* isolated neutral Br–Pb atom pair, lowest electronic state identified: scalar-relativistic r²SCAN energy of the next electron configuration found above the lowest at 0.35 Å separation 0.54 eV, energy of the next electron configuration found above the lowest at 0.4 Å separation 0.40 eV, energy of the next electron configuration found above the lowest at 0.45 Å separation 0.28 eV, energy of the next electron configuration found above the lowest at 0.5 Å separation 0.04 eV, energy of the next electron configuration found above the lowest at 0.6 Å separation 0.18 eV, energy of the next electron configuration found above the lowest at 0.7 Å separation 0.24 eV
* unsupported 6-cation-layer HfO₂ (1̄11) slab cleaved from the monoclinic P21/c phase, bare, doped with 1 Ti for Hf per 44 Å² cell, dopants in the outermost cation layer: one-shot HSE06 on r²SCAN+rVV10 orbitals and geometries (remark: not checked against measurements; the k-mesh can miss a band edge) ionisation energy I for the face near the dopant sites 7.75 eV, E_vac − E_VBM at the far surface 7.60 eV, surface electron affinity on the side of the slab closer to the dopants 2.67 eV, electron affinity (E_vac − EC), far face 2.51 eV, calculated energy gap (counting any surface states) 5.1 eV
* Pt(CH3C(O)CHC(CH2)O) adsorbed on Si-terminated PtSi(011) (axes b < a < c): rev-vdW-DF2 d(Pt_ads–Si_surf), shortest 2.26 Å, shortest bond from adsorbate Pt to surface Pt 2.79 Å, d(C_ads–Si_surf), shortest 1.95 Å, d(O_ads–Si_surf), shortest 1.68 Å, longest intra-adsorbate C-C bond length 1.49 Å, Pt-O bond length of the adsorbed species 2.26 Å
* oxygen-deficient Ga-doped rutile TiO₂ (2 Ti-site Ga and 1 O vacancy in 8 f.u.), minimum-energy arrangement among those tried, (110) film, biaxial in-plane strain = +2%, P1, ideal rutile coordinate system with a ≤ b, monodomain, strain clamped, T = 0 K: DFT-LDA (remark: the same calculation in r2SCAN+rVV10 missed its lab check; for one orientation of the dopants; the cell is polar, so this may be a frozen ferroelectric's response; undoped rutile TiO2 comes out much too soft) average static dielectric constant 57.1, total (electronic + ionic) out-of-plane dielectric constant 51.0, total (electronic + ionic) dielectric constant along a 44.5, static εr along b 57.3, static permittivity εc 69.6
* gas-phase DI channel e⁻ + ScFCl₂ → 2e⁻ + ScFCl⁺ + Cl: ωB97M-V//ωB97X-D3(BJ) (remark: not checked against measurements) 0 K thermochemical threshold energy 12.26 eV
* reaction of SiHF(GeH₃)₂ with H₂O in water to give SiHF(OH)(GeH₃) and GeH₄, 1 M in pure H2O, no dissociation, no explicit solvent waters: r²SCAN-D4/SMD//B3LYP-D4 (remark: checked against only a few measurements) free energy of reaction ΔGr (T = 25 °C) -93.3 kJ mol⁻¹
* quartz (SiO₂) (#154), substitutional Se on the O site (Se(O)), charge +1, spin 1/2, about C1 symmetry, nucleus: O with 2 Si at 1.62 Å, 3.12 Å from the atom with the most spin: r²SCAN on HSE06 geometries ¹⁷O quadrupolar coupling constant CQ -5.08 MHz, N↑ − N↓ in the atom's Voronoi cell 0.033 electrons
* substitutional W on an Ga site with added F near the amorphous Al₂O₃/amorphous InGaZnO₄ interface, distance from interface 1 into the amorphous InGaZnO₄: 0.5 Å: r²SCAN (remark: one site in one model; includes a wider rearrangement of the stack; not checked against measurements) ΔE_pass relative to F₂ molecules, EF at mid-gap of a-InGaZnO₄ (negative = exothermic) -2.56 eV, passivation reaction energy at the midgap Fermi level of amorphous InGaZnO₄, HF consumed and 1/2 H₂ formed (negative if exothermic) 0.26 eV
* reaction SiHOCH(CH2N(CH3)2)(CH3)* → SiOCH(CH2N(CH3)2)(CH3)* + H* on Ni/Si-terminated NiSi(010) (axes b < a < c): optB88-vdW//rev-vdW-DF2 (remark: not checked against measurements) reaction energy E_rxn, non-interacting separate adsorbates -0.20 eV
* Si, Ir at a substitutional site (Ir(Si)): r²SCAN with HSE06 band edges (remark: unreliable, as a larger cell changes the relaxation energy greatly) average phonon energy for hole capture in charge state 0 35 meV
* 180° DW on (101̄0) in wurtzite-type Ga₀.₆₈₅Sc₀.₃₁₅N, IDB* zigzag wall, one random alloy configuration, 216-site supercell: HSE06 on r²SCAN+rVV10 geometries (remark: not checked against measurements) wall energy 195 mJ/m², mean barrier for uniform one-step translation of the domain wall without kinks or nuclei 344 mJ/m²
* low-density a-InGaZnO₄ (ρ = 4.75 g/cm³), O atom (neighbours Zn at 1.97 Å (which has 3 O), Zn at 2.04 Å (4 O), In at 2.20 Å (6 O), In at 2.25 Å (6 O); 3.54 Å from the defect) at an O vacancy holding one H (charge 0; as H on metal; the missing O was bonded to 1 In, 1 Ga and 1 Zn; nearest metals In at 1.8 Å, Zn at 2.0 Å, Ga at 2.3 Å, In at 3.7 Å and Zn at 4.1 Å): LAK on r²SCAN geometries (remark: a learned potential made the glass; this form is never the stable one in HSE06) s contribution to the local spin moment in the PAW sphere 0.002 electrons, α minus β p-electron population in the atom's PAW sphere 0.024 electrons